First-principles data

r²SCAN run on Zr6RuIn in No. 148, 99Ru Mössbauer spectrum finished: isomer shift (IS) at the Ru site relative to Ru metal = 0.18 mm/s, e²qQ for Ru = -0.06 mm/s, principal component of the electric field gradient at the ruthenium site = -0.72 ×10²¹ V/m², (Vxx − Vyy)/Vzz at the Ru site = 0.00
r²SCAN run on Co5Ni7 in No. 65 finished: total magnetic moment per atom = 1.19 Bohr magnetons per atom
r²SCAN run on Y2GaSi3 in No. 44 (remark: metallic, and in good metals electrons carry most of the heat) finished: Pugh's ratio B/G = 2.28, longitudinal sound velocity vL = 5.52 km s⁻¹, shear-wave speed cs = 2.91 km s⁻¹, average sound velocity = 3.25 km s⁻¹, Debye temp. = 359 K, κL,min = 0.87 W/m·K
r²SCAN run on ScRhCuSn in No. 216 finished: ε1 at 633 nm = -2.9, imaginary relative permittivity (2nk) at 633 nm = 15
r²SCAN run on Y3Mg3Ag2 in No. 189 finished: 400–700 nm absorption cross section per volume of a sphere in water in the small-particle limit = 28 μm²/μm³, 700–1350 nm absorption cross section per volume of a sphere in water in the small-particle limit = 5.9 μm²/μm³
r²SCAN run on Ti4Cr2Ge3C3 in No. 15 finished: formation energy per atom = -0.59 eV atom⁻¹
r2SCAN+rVV10 run on Rb3Pb2USe6 in No. 12 finished: magnitude of the U spin magnetic moment with spin-orbit coupling = 1.22 μ_B
r²SCAN run on Ca2Pt3InAl4 in No. 115 finished: density of states at the Fermi energy including spin-orbit interaction = 0.43 per eV per atom